DFT results

According to DFT-r2SCAN, ZrPd₂Pt₈ in C2/m has a L* of 86, an a* (CIELAB colour) of 0.00, a CIELAB b* of 6 and a C* of 6.

At the DFT-r2SCAN level, LaMgRh in Pnma shows an interband contribution to ε2 at 0.5 eV of 72, an interband contribution to ε2 at 0.75 eV of 43, an interband contribution to ε2 at 1 eV of 34, an interband contribution to ε2 at 1.25 eV of 27, an interband contribution to ε2 at 1.5 eV of 20 and an interband contribution to ε2 at 2 eV of 22.

At the r2SCAN+rVV10 level, C₁₆H₁₄N₂O₅ in P1̄ shows an effective mass of holes at 6° to the c-axis of 0.79 m_e and an effective mass of holes at 22° to the bc-plane normal of 5.0 m_e.

At the DFT-r2SCAN level, CaInNbO₅ in C2/c shows an E above hull of 144 meV atom⁻¹, a crystal binding energy relative to isolated atoms of 5.77 eV/atom and a mass density of 4.52 g/cc.

At the DFT-r2SCAN level, MoFeP in Pnma shows a 4d-projected electron count per Mo site in the occupied bands of 5.4, a Mo 4d-band center vs. EF (occupied states) of -3.21 eV, a 3d-projected electron count per Fe site in the occupied bands of 7.0, a Fe 3d-band center vs. EF (occupied states) of -2.13 eV, a 3p-projected electron count per P site in the occupied bands of 3.5 and a P 3p-band center vs. EF (occupied states) of -5.79 eV.

At the DFT-r2SCAN level, Sc₄CoPd₂Ag in R3̄m shows a magnetic moment of 0.00 μB per atom.

At the r2SCAN+rVV10 level, AuSnTe in Pca2₁ shows an intraband plasma frequency of 3.68 eV, a root-mean-square Fermi velocity of 5.29 ×10⁵ m/s, an electrical resistivity times electron MFP of 21.6 ×10⁻¹⁶ Ω m², a smallest principal plasma frequency of 3.49 eV, a Drude plasma energy (maximum over directions) of 3.91 eV and a best-axis ρλ of 19.8 ×10⁻¹⁶ Ω m².

According to DFT-r2SCAN, SrCa₂Ge₄ in Immm has an unsigned quadrupole coupling constant (QCC) of Ca of 0.453 MHz and a highest ν_NQR(Ca) of 0.092 MHz.

According to r2SCAN+U, NaTiF₄ in Pbcn has a mean local plus induced spin moment per Ti atom of 1 μ_B.

According to DFT-r2SCAN, LaNiC in P1̄ has a R(450 nm) of 41 %, a R(550 nm) of 45 %, a R(633 nm) of 46 % and a R(650 nm) of 45 %.

At the DFT-r2SCAN level, GdRuO₄ in P1̄ shows a 2p-projected electron count per O site in the occupied bands of 4.8 and a centroid of the occupied O 2p PDOS (E_VBM = 0) of -3.13 eV.

According to DFT-r2SCAN, SrMgRhSn₂ in P4/nmm has a g(EF) of 0.43 per eV per atom.